monoclinic PtS2Se2Sn (Cm); HSE06+D3; theoretical minimum direct energy gap 1.892 eV